Simulation summary

r2SCAN+U run on VO2 (space group Pbca), at 300 K (remark: These force constants put the top of the spectrum at 813 cm⁻¹, where frozen waves give 856, so the fit is doubtful) finished: frequency below which heat is carried in 100 nm grains (50%) = 129 cm-1, frequency below which heat is carried in 100 nm grains (90%) = 293 cm-1
DFT-r2SCAN run on RbScO2 (space group R-3m), 600 K finished: frequency below which heat is carried in 100 nm grains (50%) = 115 cm-1, frequency below which heat is carried in 100 nm grains (90%) = 334 cm-1
r2SCAN+U run on BaMnAsO6 (space group P312), at 300 K finished: frequency below which heat is carried in 100 nm grains (50%) = 68 cm-1, frequency below which heat is carried in 100 nm grains (90%) = 189 cm-1
DFT-r2SCAN run on sulvanite-type Cu3NbSe4, 600 K finished: frequency below which heat is carried in 100 nm grains (50%) = 44 cm-1, frequency below which heat is carried in 100 nm grains (90%) = 78 cm-1